First-principles data

* Al1 Cd2 Li1 Se4 in I-4: WC (remark: doubtful: it includes the strain energy of another functional's geometry) formation energy -0.81 eV/atom
* Ir1 Pt4 in I4/m: DFT (PBEsol) formation energy 0.05 eV/atom
* PbSnAs2 in I-42d: r2SCAN meta-GGA (remark: doubtful: it relaxed to a cell whose proportions differ from the given one's by over 8%) formation energy 0.03 eV/atom
* Ag2 Cu2 Sn1 in I4mm: r2SCAN meta-GGA formation energy 0.16 eV/atom
* TiW2RuN2 in Imm2: DFT-LDA (remark: doubtful: it includes the strain energy of another functional's geometry) formation energy -0.67 eV/atom
* AlB2-type zirconium diboride: DFT (PBEsol) formation energy -1.08 eV/atom; vs measured: formation enthalpy = -76.7 kcal/mol (298 K)
* N1 Ta2 Zr1 in P4/nmm: rSCAN (remark: doubtful: it includes the strain energy of another functional's geometry) formation energy -0.96 eV/atom
* C3 N1 Sc5 in P63mc: r2SCAN meta-GGA formation energy -0.85 eV/atom
* Ba2 Ge1 Pd1 in R3m: PET-OMat-S (machine-learned potential) formation energy -0.57 eV/atom
* Al2 B1 Pt6 in Fm-3m: r2SCAN meta-GGA formation energy -0.59 eV/atom
* Sn4Ge2Si3C3 in P1: GAM formation energy 0.73 eV/atom
* arsenic sulfoiodide in P21/m: MACE-MPA-0+D3(BJ) (machine-learned potential) formation energy -0.40 eV/atom